An O atom (bonded to 4 Zn; 2.85 Å from the defect) at an O vacancy holding one H (charge +1; as H on metal; the missing O was bonded to 1 In, 1 Ga and 2 Zn; nearest metals Ga at 1.9 Å, Zn at 2.0 Å, In at 2.5 Å, Zn at 2.6 Å and Zn at 3.3 Å) in amorphous mixed oxide of indium, gallium and zinc in the atomic proportions 1:1:4 was studied in r²SCAN (remark: such values missed their lab check; a learned potential made the glass), where its ¹⁷O quadrupole coupling constant (C_Q) equals -2.50 MHz and its ηQ equals 0.62. Within HSE06 on r2SCAN geometries, an O atom (bonded to 1 In, 1 Ga and 1 Zn; 3.12 Å from the defect) at an O vacancy holding one H (charge -1; as H on metal; the missing O was bonded to 1 In and 2 Ga; nearest metals Ga at 1.7 Å, Ga at 1.8 Å, In at 2.5 Å, Ga at 3.4 Å and Zn at 3.4 Å) in amorphous InGaZnO4 (cooled at 270 K/ps) (remark: such values missed their lab check; a learned potential made the glass; metals trap two of the electrons, and in HSE06 such forms are almost never as stable as charge +1; includes a lasting rearrangement of the glass) is found to have a ¹⁷O quadrupole coupling constant (C_Q) of 4.73 MHz. An O atom (bonded to 1 In, 1 Ga and 2 Zn at 1.93 to 2.19 Å) in amorphous mixed oxide of indium, gallium and zinc in the atomic proportions 1:1:2 (defect-free, quenched sample 4) was studied in r²SCAN (remark: such values missed their lab check; a learned potential made the glass), where its ¹⁷O quadrupole coupling constant (C_Q) equals 2.27 MHz and its ηQ equals 0.17. An O atom (bonded to 2 In and 1 Ga at 1.81 to 2.17 Å) in amorphous mixed oxide of indium, gallium and zinc in the atomic proportions 1:3:2 (defect-free, quenched sample 4) was studied in r2SCAN with semicore states (remark: such values missed their lab check; a learned potential made the glass), where its ¹⁷O quadrupole coupling constant (C_Q) equals 4.66 MHz. Within HSE06 on r2SCAN geometries, an O atom (bonded to 3 In; 3.40 Å from the defect) at an O vacancy holding one H (charge -1; as H on metal; the missing O was bonded to 3 In; nearest metals In at 1.4 Å, In at 1.9 Å, In at 2.3 Å, In at 3.1 Å and In at 3.8 Å) in a-In2O3 (remark: such values missed their lab check; a learned potential made the glass; metals trap two of the electrons, and in HSE06 such forms are almost never as stable as charge +1) is found to have a ¹⁷O quadrupole coupling constant (C_Q) of 5.82 MHz. Within r²SCAN, an O atom (bonded to 2 In and 1 Ga; 3.21 Å from the defect) at an O vacancy (charge +2; the missing O was bonded to 1 In, 1 Ga and 1 Zn; nearest metals Zn at 2.0 Å, Ga at 2.5 Å, In at 2.5 Å, Zn at 3.2 Å and Ga at 3.6 Å) in amorphous In-Ga-Zn oxide (In:Ga:Zn = 4:2:3) (remark: such values missed their lab check; a learned potential made the glass) is found to have a ¹⁷O quadrupole coupling constant (C_Q) of 4.39 MHz and a ηQ of 0.28. Within LAK on r2SCAN geometries, an O atom (neighbours In at 2.12 Å (which has 5 O), In at 2.15 Å (6 O), In at 2.31 Å (5 O), In at 2.33 Å (5 O); 2.76 Å from the defect) at an O vacancy holding one H (charge +1; as H on metal; the missing O was bonded to 3 In and 1 Ga; nearest metals In at 2.0 Å, In at 2.2 Å, In at 2.3 Å, Ga at 2.9 Å and In at 3.7 Å) in a-In-Ga-O (cation ratio In:Ga = 3:1) (remark: such values missed their lab check; a learned potential made the glass) is found to have a ¹⁷O quadrupole coupling constant (C_Q) of 2.47 MHz and a ηQ of 0.71. An O atom (bonded to 1 In, 1 Ga and 1 Zn; 3.60 Å from the defect) at an O vacancy (charge +2; the missing O was bonded to 2 In, 1 Ga and 1 Zn; nearest metals In at 2.4 Å, In at 2.5 Å, Zn at 2.6 Å, Ga at 2.8 Å and Zn at 2.9 Å) in amorphous mixed oxide of indium, gallium and zinc in the atomic proportions 2:1:3 was studied in LAK on r2SCAN geometries (remark: such values missed their lab check; a learned potential made the glass), where its ¹⁷O quadrupole coupling constant (C_Q) equals 4.06 MHz.